Crystal & Space group & System & Method & Work function Φ [eV] \\
\hline
YPdIn & P-62m & (11-21) surface, ending in 2 Pd over 2 Y & r²SCAN & 3.6 \\
triclinic Nb$_{3}$S$_{5}$ & P1 & (0 1 $\bar{1}$) surface plane, outermost layer a half-occupied layer of Nb, subsurface 5 S & r²SCAN & 4.7 \\